Simulation summary

[r2SCAN molecular dynamics] clean In₀.₅Ga₀.₅As(110), recoil ejection of Ga from the surface, single trajectory, Ga bonded to 3 As atoms of the slab and 0.84 Å lower than the highest atom, given 6.373 eV of kinetic energy along the outward normal, 1.46 nm² supercell, T = 0 K: instantaneous restoring force experienced by Ga at time 13.94 fs = 2.14 eV/Å, instantaneous restoring force experienced by Ga at time 25.76 fs = 2.43 eV/Å, instantaneous restoring force experienced by Ga at time 41.8 fs = 1.22 eV/Å, instantaneous restoring force experienced by Ga at time 59.58 fs = 0.61 eV/Å, instantaneous restoring force experienced by Ga at time 75.15 fs = 0.83 eV/Å, instantaneous restoring force experienced by Ga at time 95.26 fs = 1.02 eV/Å